{"formula": "BH2N(C(CH3)(NCH3))(CH3) surface species on rhodium (111)", "xc": "rev-vdW-DF2", "length of the C–C bond in the adsorbed state [angstrom]": 1.50}
{"formula": "Al(Me-amd)I adsorbed on Al/Rh-terminated RhAl(110)", "case": "Me-amd: N,N'-dimethylacetamidinate", "xc": "rev-vdW-DF2", "remark": "a pose with a barely broken bond is lower; some starts fell apart, so it may be short-lived", "length of the C–C bond in the adsorbed state [angstrom]": 1.49, "d(Al–I) in the adsorbate [angstrom]": 2.88}
{"formula": "Ti(C2H5)I3 adsorbed on Al-terminated γ-TiAl(110)", "xc": "rev-vdW-DF2", "length of the C–C bond in the adsorbed state [angstrom]": 1.54, "maximum Ti-I bond length within the adsorbate [angstrom]": 2.93}
{"formula": "Al(N(CH3)2)(Me-amd) adsorbed on Al/Ni-terminated NiAl(110)", "case": "Me-amd: N,N'-dimethylacetamidinate", "xc": "rev-vdW-DF2", "length of the C–C bond in the adsorbed state [angstrom]": 1.49}
{"formula": "Al(Me-amd)I adsorbed on Al/Ir-terminated IrAl(110)", "case": "Me-amd: N,N'-dimethylacetamidinate", "xc": "rev-vdW-DF2", "remark": "some starts fell apart, so it may be short-lived", "length of the C–C bond in the adsorbed state [angstrom]": 1.49, "d(Al–I) in the adsorbate [angstrom]": 2.87}
{"formula": "Al(Me-amd)Cl2 adsorbed on Al-terminated θ-CuAl2(001)", "case": "Me-amd: N,N'-dimethylacetamidinate", "xc": "rev-vdW-DF2", "length of the C–C bond in the adsorbed state [angstrom]": 1.52, "maximum Al-Cl bond length within the adsorbate [angstrom]": 2.51}